Within r²SCAN, orthorhombic Ag2ZnAlF7 (Imma) is found to have a heat of formation of -2.57 eV/atom.

Within r2SCAN+rVV10, orthorhombic Ge2N3H (Cmc2_1) is found to have a heat of formation of -0.24 eV/atom.

monoclinic RaSr7Nb16O32 (Cm) was studied in r2SCANh, where its heat of formation equals -2.88 eV/atom.

monoclinic Bi3ScS6 (P2_1/m) (spin-restricted) was studied in r²SCAN, where its heat of formation equals -0.82 eV/atom.

Within r²SCAN, tetragonal GdNi2P2 (I4/mmm) is found to have a heat of formation of -1.07 eV/atom.

Within HSE06, tetragonal Cd3BeTe4 (I-42m) is found to have a heat of formation of -0.55 eV/atom.

Within r2SCANh, triclinic Li3AgNb8O22 (P1) is found to have a heat of formation of -2.72 eV/atom.

CuInTeS (I212121) was studied in r2SCAN+rVV10, where its heat of formation equals -0.44 eV/atom.

tetragonal Ga2MoO6 (P4_2/mnm) was studied in r2SCANh, where its heat of formation equals -2.00 eV/atom.

tetragonal TlCu4Se3 (P4/mmm) was studied in r2SCAN+rVV10, where its heat of formation equals -0.23 eV/atom.

Within HSE06, schafarzikite-type NiSb2O4 is found to have a heat of formation of -1.36 eV/atom.

hexagonal MoNiP (P-62m) was studied in r²SCAN, where its heat of formation equals -0.58 eV/atom.

Within r2SCAN+rVV10, orthorhombic Sr3In3Al (Imm2) is found to have a heat of formation of -0.48 eV/atom.

Within r²SCAN, orthorhombic Nb3N (Pnma) is found to have a heat of formation of -0.71 eV/atom.

Within r2SCAN+U, monoclinic Ba3CaCr4(PO4)8 (C2) is found to have a heat of formation of -2.66 eV/atom.

stannite copper cadmium germanium selenide (I-42m) was studied in r2SCAN+rVV10, where its heat of formation equals -0.40 eV/atom.

Within r2SCAN+U, Ca2MnO4 (I41/acd) is found to have a heat of formation of -2.78 eV/atom.

AgS2 (Pa-3) was studied in r²SCAN, where its heat of formation equals -0.08 eV/atom.

tetragonal ScNi4P2 (P4_2/mnm) was studied in r²SCAN, where its heat of formation equals -0.86 eV/atom.

Within r2SCAN+rVV10, tetragonal SrPd2As2 (I4/mmm) is found to have a heat of formation of -0.85 eV/atom.

tetragonal V5Si4 (P4_12_12) was studied in PBEsol, where its heat of formation equals -0.54 eV/atom.

stillwellite-type calcium borophosphate was studied in r²SCAN, where its heat of formation equals -2.87 eV/atom.

Within r2SCAN+U, cubic Sr3V5O12 (Ia-3d) is found to have a heat of formation of -2.81 eV/atom.

Within r2SCAN+rVV10, TmAgTe2 (P3m1) is found to have a heat of formation of -1.01 eV/atom.

Within LDA, orthorhombic VNiP (Pnma) is found to have a heat of formation of -0.89 eV/atom.

Within PBEsol, Tm7Ta8VC16 (P-1) is found to have a heat of formation of -0.60 eV/atom.

Within r²SCAN, BaSm2FeS5 (I4/mcm) is found to have a heat of formation of -2.01 eV/atom.

Within r²SCAN, L12 MgAg3 (Pm-3m) is found to have a heat of formation of -0.12 eV/atom.

orthorhombic Ca2CdP2 (Cmc2_1) was studied in r²SCAN, where its heat of formation equals -1.09 eV/atom.

Within LDA, monoclinic Hf3Te4 (C2/m) is found to have a heat of formation of -0.78 eV/atom.

Sc4C2As (Cmcm) was studied in PBEsol, where its heat of formation equals -0.83 eV/atom.

Within r²SCAN, cubic lanthanum dodecaboride (Fm-3m) is found to have a heat of formation of -0.19 eV/atom.